Computed values

With r²SCAN, we obtain for the (112̄0) surface plane of CuPt-ordered InAs₀.₅Sb₀.₅ (11.1 Å film) (remark: doubtful: it includes the strain energy of another functional's geometry) a surface energy of 0.46 J/m2.